Computed values

Y4PtGa12 [Im-3m]; r²SCAN; √⟨u²⟩ per Cartesian component for Y at 298 K 0.083 angstrom; √⟨u²⟩ per Cartesian component for Pt at 298 K 0.085 angstrom; √⟨u²⟩ per Cartesian component for Ga at 298 K 0.089 angstrom
K2NaInCl6 [P2_1/c]; r²SCAN+rVV10; √⟨u²⟩ per Cartesian component for K at 298 K 0.180 angstrom; √⟨u²⟩ per Cartesian component for Na at 298 K 0.151 angstrom; √⟨u²⟩ per Cartesian component for In at 298 K 0.121 angstrom; √⟨u²⟩ per Cartesian component for Cl at 298 K 0.164 angstrom
Ba3ZnTa2O9 [P-3m1]; r²SCAN; √⟨u²⟩ per Cartesian component for Ba at 298 K 0.077 angstrom; √⟨u²⟩ per Cartesian component for Zn at 298 K 0.080 angstrom; √⟨u²⟩ per Cartesian component for Ta at 298 K 0.055 angstrom; √⟨u²⟩ per Cartesian component for O at 298 K 0.084 angstrom
TlCuZrSe3 [Cmcm]; r²SCAN; √⟨u²⟩ per Cartesian component for Tl at 298 K 0.178 angstrom; √⟨u²⟩ per Cartesian component for Cu at 298 K 0.127 angstrom; √⟨u²⟩ per Cartesian component for Zr at 298 K 0.107 angstrom; √⟨u²⟩ per Cartesian component for Se at 298 K 0.099 angstrom